formula, functional, volume [A^3/atom]
pyrochlore holmium tin oxide, r2SCAN, 12.6